Within r²SCAN+rVV10 on rev-vdW-DF2 geometries, an ordered monolayer of the thiol C2H6S (R-SH → RS* + ½ H2, R = ethyl) on bare Mo(110) (4.09 molecules per nm², 2 per cell) (remark: not checked against measurements) is found to have a reaction energy per molecule (from the uncoated surface and the gas, negative if favourable) of -2.75 eV and a work function of the uncoated surface of 4.77 eV.
Within ωB97M(2)//PBE0-D3(BJ), the gas-phase reaction AlBr3(NH2Me) → AlBr3 + MeNH2 (remark: this method missed its lab check) is found to have a bond dissociation enthalpy at 298 K of 170.6 kJ/mol.
The (111) coherent twin boundary in platinum (Fm-3m) was studied in PBEsol on r²SCAN geometries (remark: not checked against measurements), where its fault energy equals 155 mJ/m².
oxygen interstitial defect in a-In-Ga-O, In/Ga = 1/1 (at a site where it rests at charge 0 as a peroxide ion, with O bonded to Ga at 1.96 Å, Ga at 2.01 Å, and O bonded to Ga at 1.89 Å) was studied in DFT-r2SCAN (remark: a learned potential made the glass; not checked against measurements, and a related check on crystals missed; a single hole may be bound too weakly; one site in one model), where its transition level below conduction band (0/-1) equals 0.70 eV, its transition level below conduction band (-1/-2) equals 0.89 eV, its transition level above valence band (0/-1) equals 0.86 eV and its transition level above valence band (-1/-2) equals 0.68 eV.
Within DFT-r2SCAN, interstitially incorporated Sb in amorphous SiO2 (defect charge +1, energetically preferred site of each cell, arithmetic mean over cells) (remark: this method missed its lab check; a learned potential made the glass) is found to have a distance from Sb to its nearest atom of 2.24 Å.
Ni in an interstitial position (Ni_i) in 3R-molybdenum disulphide was studied in G₀W₀@r²SCAN + r²SCAN+rVV10 relaxation energies (remark: a lower state may be missing; less sure for a partly filled d or f shell; not converged with the cell's size; not checked against measurements), where its transition level above valence band (+1/0) equals 0.12 eV.
S segregated at the Σ5 (210)[001] symmetric tilt grain boundary in fcc Cu (most favorable segregation site, 1 solute per 0.86 nm²) was studied in DFT-r2SCAN, where its shortest S-Cu distance from the solute equals 2.22 Å, its Bader charge of the S solute equals -0.81 e and its Voronoi volume of the S solute equals 11.8 Å³.
Within HSE06+D3(BJ)//r²SCAN+rVV10, the AlN(10-10)-supported Ag_2 cluster (bare support) (lowest-energy geometry found, no chemical reaction with the support) (remark: the same calculation in r2SCAN+rVV10 missed its lab check) is found to have a binding energy per atom against isolated adatoms (positive if bound) of 0.61 eV, an energy to detach one atom as an isolated adatom of 1.21 eV and a binding energy per atom against free atoms (positive if bound) of 2.17 eV.
Within DFT-r2SCAN, an O atom (bonded to 1 In, 1 Ga and 2 Zn; 2.56 Å from the defect) at an O vacancy (charge +2; the missing O was bonded to 1 In and 2 Zn; nearest metals Zn at 1.9 Å, Zn at 2.3 Å, In at 2.4 Å, Zn at 3.3 Å and In at 3.3 Å) in amorphous phase of InGaZnO4 (270 K/ps quench) (remark: not checked against measurements; a learned potential made the glass; without the cell's charged background, about 0.2 eV higher per unit of positive charge; with the core hole its sign may differ) is found to have an initial-state O 1s binding-energy shift (relative to its element's mean in the defect-free film) of 0.40 eV and an initial-state O 1s binding-energy shift (relative to the same atom without the defect) of 0.05 eV.
Within DFT-r2SCAN, an O–vacancy defect pair (O_N–V_N) in cubic boron nitride (charge state 0) (remark: such values missed their lab check, which had only other elements) is found to have an initial-state B 1s binding-energy shift from the perfect crystal (one atom 1.5 Å from the defect's centre, the lower in value of 2 sorts there) of 0.63 eV, an initial-state B 1s binding-energy shift from the perfect crystal (mean over 2 atoms 1.5 Å from the defect's centre, the higher in value of 2 sorts there) of 0.71 eV, an initial-state B 1s binding-energy shift from the perfect crystal (one atom 2.4 Å from the defect's centre) of -1.02 eV, an initial-state B 1s binding-energy shift from the perfect crystal (one atom 3.0 Å from the defect's centre) of 0.41 eV and an initial-state B 1s binding-energy shift from the perfect crystal (one atom 4.1 Å from the defect's centre) of -1.67 eV.
Within HSE06 on r²SCAN geometries, an O atom (bonded to 3 Ga; 2.99 Å from the defect) at an O vacancy holding one H (charge +1; as H on metal; the missing O was bonded to 1 In, 1 Ga and 1 Zn; nearest metals Ga at 1.8 Å, In at 2.1 Å, Zn at 2.5 Å, Ga at 2.8 Å and Zn at 3.4 Å) in amorphous In-Ga-Zn-O (In:Ga:Zn = 1:2:1) (remark: such values missed their lab check; a learned potential made the glass) is found to have a quadrupole coupling C_Q of ¹⁷O of 4.42 MHz.
Tricarbonyl(trimethylenemethane)ruthenium adsorbed on a full inhibitor layer of CF3COOH (bound by CF3COOH + OH* → C2O2F3* + H2O; 3.4 per nm²) on a-SiO2 with an OH site density of 4.1 sites/nm² (1.45 nm² supercell) was studied in r²SCAN+rVV10 (remark: not checked against measurements; one patch of a glass that a learned potential made; the slab has a lower form), where its molecular adsorption energy (negative if bound) equals -0.64 eV.
The etch step (*Ge)(*GeH)2GeH + HCl(g) → (*Ge)(*GeH)2GeCl + H2(g) (HCl replacing H) on slab of Ge(110) whose top-layer atoms are each capped with one H (1.36 nm² surface cell) was studied in HSE06-D3(BJ)//r²SCAN+rVV10 with a ωB97M-V cluster correction (remark: r2SCAN+rVV10 missed its lab check on barriers), where its activation barrier (from the adsorbed state) equals 1.52 eV and its transition-state energy (relative to the separated reactants) equals 1.38 eV.
gaseous RhH(PF3)⁺ (doublet, cation of: hydrido(trifluorophosphine)rhodium) was studied in ωB97X-D3(BJ), where its Hirshfeld charge on the Rh atom equals 0.62 e, its Hirshfeld charge on the H atom equals 0.02 e, its Hirshfeld charge on the trifluorophosphine ligand equals 0.37 e, its Hirshfeld spin population on the Rh atom equals 0.96, its Hirshfeld spin population on the H atom equals -0.01 and its Hirshfeld spin population on the trifluorophosphine ligand equals 0.04.
an isolated pair of neutral H and Li atoms (lowest electronic state found, positive if the Li end is positive) was studied in scalar-relativistic r²SCAN, where its dipole moment (0.25 Å apart) equals 0.27 D, its dipole moment (0.3 Å apart) equals 0.25 D, its dipole moment (0.35 Å apart) equals 0.27 D, its dipole moment (0.4 Å apart) equals 0.78 D, its dipole moment (0.45 Å apart) equals 2.75 D and its dipole moment (0.5 Å apart) equals 5.15 D.
Within DFT-HSE06, Sn on Nb's site in B-Nb2O5 (C2/c) (remark: the carriers may be the host's own; a charge may not be stable; not checked against measurements) is found to have a highest stable charge of 1 e.
Within r²SCAN molecular dynamics, a struck Si lattice atom in SiGe (F-43m) (PKA bonded to 4 Ge, 144-atom supercell, T = 0 K, recoil about 3° off [111] and 3° from the direction to a bonded neighbor, impact parameter 0.1 Å with the Ge atom 2.4 Å ahead) is found to have a farthest excursion of the struck atom (after a recoil of 6.91 eV) of 1.32 Å, a farthest excursion of the struck atom (after a recoil of 8.29 eV) of 1.59 Å, a farthest excursion of the struck atom (after a recoil of 9.95 eV) of 1.86 Å, a farthest excursion of the struck atom (after a recoil of 11.9 eV) of 2.11 Å, a farthest excursion of the struck atom (after a recoil of 14.3 eV) of 2.36 Å and a farthest excursion of the struck atom (after a recoil of 15.7 eV) of 3.18 Å.
Within ωB97M-V//ωB97X-D3(BJ), gas-phase Zr(OH)3⁺ production via e⁻ + Zr(OH)4 → Zr(OH)3⁺ + OH + 2e⁻ (remark: not checked against measurements) is found to have a thermochemical threshold energy at 0 K of 11.71 eV.
A N–N defect pair (N_Si–N_Si) in c-silicon (ground-state structure at each charge state q) was studied in DFT-HSE06, where its lowest principal value of the elastic dipole (positive if it expands the crystal) (charge 0) equals -35.5 eV, its middle principal value of the elastic dipole (positive if it expands the crystal) (charge 0) equals -35.5 eV and its highest principal value of the elastic dipole (positive if it expands the crystal) (charge 0) equals -2.2 eV.
Within DFT-r2SCAN, InGaZnO4:Si (R3m) at a doping concentration of 7.7×10²⁰ cm⁻³ (6.25% of In replaced) (non-SOC calculation, crystal with distinct Ga and Zn layers, ordered array of charge-neutral dopants, undoped lattice constants from r2SCAN) (remark: not checked against measurements) is found to have a band velocity relative to the undoped band's (corrected for the array's band folding, at the Fermi surface) of 0.99, a spectral weight kept by the unfolded band (at the Fermi surface) of 98 %, a share of the band on Si (at the Fermi surface) of 0.7 % and a share of the band on the replaced atom before doping (at the Fermi surface) of 1.8 %.
adsorbed CH3 on the (211) surface of iridium (surface cell area 1.09 nm²) was studied in rev-vdW-DF2, where its mean adsorption energy per adsorbate (negative if bound) (0.9 per nm²) equals -2.71 eV, its mean adsorption energy per adsorbate (negative if bound) (3.7 per nm²) equals -2.59 eV, its mean adsorption energy per adsorbate (negative if bound) (5.5 per nm²) equals -2.42 eV, its mean adsorption energy per adsorbate (negative if bound) (6.4 per nm²) equals -2.38 eV, its mean adsorption energy per adsorbate (negative if bound) (8.2 per nm²) equals -2.27 eV and its mean adsorption energy per adsorbate (negative if bound) (9.1 per nm²) equals -2.19 eV.
Be-doped polar orthorhombic Hf0.5Zr0.5O2 (Pca2₁) with Be on 3.12% of cation sites and charge-compensating vacancies on 1.56% of O sites ((111) thin film under -2% biaxial strain, one quasirandom Zr16Hf15BeO63 supercell) was studied in r²SCAN+rVV10, where its effective coordination number of O equals 3.3 and its mean bond length of O equals 2.103 Å.
A Ga atom (neighbours O at 1.82, 1.84 and 1.85 Å; nearest metal In at 2.96 Å; 2.19 Å from the defect) at an O vacancy holding one H (charge 0; as H on metal; the missing O was bonded to 2 In and 2 Ga; nearest metals In at 1.7 Å, Zn at 1.8 Å, Ga at 2.2 Å, Ga at 3.2 Å and Ga at 3.6 Å) in amorphous In-Ga-Zn oxide (In:Ga:Zn = 2:3:1) was studied in HSE06 on r²SCAN geometries (remark: not checked against measurements; a learned potential made the glass; it may ionize in a larger cell; this method's Ga and In couplings were 30 to 70% too small in two measured radicals; the isotropic part lacks core polarization; this form is never the stable one in HSE06), where its isotropic ⁶⁹Ga hyperfine coupling equals 623 MHz, its principal ⁶⁹Ga hyperfine value (smallest in size) equals 576 MHz, its principal ⁶⁹Ga hyperfine value (middle in size) equals 583 MHz and its principal ⁶⁹Ga hyperfine value (largest in size) equals 709 MHz.
Within r²SCAN-D4//ωB97X-D3(BJ), the gas-phase oxidative addition RuH2(PF3)3 + H2 → RuH4(PF3)3 (remark: the same calculation in ωB97M-V missed its lab check on activation energies) is found to have a transition-state enthalpy at 298 K (relative to the separated reactants, singlet path, step 2 of 2) of -70.8 kJ/mol.